First-principles data

[rev-vdW-DF2] NO adsorbed on Al/Sc-terminated Al3Sc(111): shortest bond from adsorbate N to surface Al = 1.91 Å, shortest bond from adsorbate N to surface Sc = 2.16 Å, shortest bond from adsorbate O to surface Sc = 1.97 Å, N-O bond length within the adsorbate = 1.42 Å
[rev-vdW-DF2] Ta((CH3)3CN)(N(CH3)2)3 adsorbed on Al-terminated Al3Ta(110) precovered with 15.1 H per nm², 1.86 nm² cell: shortest bond from adsorbate N to surface Al = 2.02 Å, C-C bond length within the adsorbate = 1.54 Å, longest Ta-N bond length within the adsorbate = 2.33 Å, longest C-N bond length within the adsorbate = 1.49 Å